We ran r2SCAN+rVV10 on the etch step COF2(g) → COF (on 1 As) + F (on 1 In) (COF2 breaking its C-F bond) on bare In0.5Ga0.5As(110) (1.46 nm² cell) (remark: the alloy is an ordered stand-in; the saddle covers only a later part of the step; charges from the smooth valence density) and found that its Bader charge of the reacting As atom at the transition state is -0.31 e, its Bader charge of the reacting In atom at the transition state is 0.92 e, its Bader charge of the reacting C atom at the transition state is 1.63 e and its Bader charge of the reacting F atom at the transition state is -0.66 e.